tetragonal In4AgNi (P4/mmm, #123) was studied in LAK (remark: doubtful: it includes the strain energy of another functional's geometry), where its heat of formation equals 0.0 eV per atom.
triclinic AlGaMgSeS2Te (P1, #1) was studied in HSE06, where its heat of formation equals -1.0 eV per atom.
trigonal Au3FrS2 (P-3m1, #164) was studied in PET-MAD-S 1.6 (machine-learned potential), where its heat of formation equals -0.6 eV per atom.
monoclinic PtSnWS6 (Cm, #8) was studied in r²SCAN+rVV10, where its heat of formation equals -0.5 eV per atom.
Within optPBE-vdW, orthorhombic IrTi3 (Cmcm, #63) is found to have a heat of formation of -0.6 eV per atom.
orthorhombic titanium trisulfide (TiS3) (Cmcm, #63) was studied in r²SCAN+D3(BJ), where its heat of formation equals -1.2 eV per atom.
rhombohedral In2RaH6 (R3m, #160) was studied in HSE06 (remark: doubtful: it includes the strain energy of another functional's geometry), where its heat of formation equals 0.1 eV per atom.
monoclinic Hf3S5Se (Cm, #8) was studied in rVV10, where its heat of formation equals -1.6 eV per atom.
orthorhombic AuLaSe2 (Pnnm, #58) was studied in PBEsol, where its heat of formation equals -1.2 eV per atom.
Within HSE06, orthorhombic SnHf2SiO8 (Cmm2, #35) is found to have a heat of formation of -2.8 eV per atom.
tetragonal Pt2MnNb (I4/mmm, #139) was studied in HSE06 (remark: not the ground state), where its heat of formation equals -0.7 eV per atom.
Within PBEsol, orthorhombic Al5Ga3 (Cmmm, #65) is found to have a heat of formation of 0.0 eV per atom.
CrFeCoSi (F-43m) was studied in SevenNet-0 (machine-learned potential), where its heat of formation equals -0.3 eV per atom.
cubic ZnNiTe (F-43m, #216) was studied in RPA@r²SCAN, where its heat of formation equals -0.2 eV per atom.
CdNSe3 (R-3) was studied in r²SCAN+D3(BJ), where its heat of formation equals 0.2 eV per atom.
Within r2SCAN, La2In3AgS8 (Imm2) is found to have a heat of formation of -1.2 eV per atom.
Within HSE06, tetragonal Ni2CuMo (I4/mmm, #139) is found to have a heat of formation of 0.3 eV per atom.
Within AM05, MgGa2Se4 (Fd-3m) is found to have a heat of formation of -0.6 eV per atom.
Within LAK, Co2PtNiAl2 (P4mm) (remark: doubtful: it includes the strain energy of another functional's geometry) is found to have a heat of formation of -0.3 eV per atom.
tetragonal Rb3CsTe2 (P-4m2, #115) was studied in PBEsol, where its heat of formation equals -1.0 eV per atom.
trigonal HfTlLiF6 (P312, #149) was studied in r2SCAN, where its heat of formation equals -3.4 eV per atom.
Within HSE06, orthorhombic HgMgSe2 (Pmn2_1, #31) is found to have a heat of formation of -0.9 eV per atom.
Within LDA, orthorhombic HfCuAgSe3 (Cmcm, #63) (remark: doubtful: it includes the strain energy of another functional's geometry) is found to have a heat of formation of -0.6 eV per atom.
CoRh2Pt (I-4m2) was studied in SevenNet-l3i5 (machine-learned potential), where its heat of formation equals 0.0 eV per atom.
Within SevenNet-l3i5 (machine-learned potential), orthorhombic Zn2Ru3Si (Cmmm, #65) is found to have a heat of formation of -0.2 eV per atom.
Within MS-B86bl, SrNi2Al3 (P6/mmm) is found to have a heat of formation of -0.4 eV per atom.
Within PBEsol, monoclinic Cd2Ge2AsP2Sb (C2, #5) is found to have a heat of formation of 0.0 eV per atom.
Within BEEF-vdW, monoclinic TiWNbC3 (Cm, #8) (remark: doubtful: it includes the strain energy of another functional's geometry) is found to have a heat of formation of -0.2 eV per atom.
orthorhombic Sn4Mn (Fmmm, #69) was studied in optB86b-vdW (remark: doubtful: it includes the strain energy of another functional's geometry), where its heat of formation equals 0.0 eV per atom.
tetragonal FeCs2GeTe4 (I-42m, #121) was studied in PBEsol, where its heat of formation equals -0.4 eV per atom.
tetragonal CdHf5 (P4/mmm, #123) was studied in r2SCAN, where its heat of formation equals 0.0 eV per atom.
Within LDA, TiSnS3Te (P3m1) is found to have a heat of formation of -0.8 eV per atom.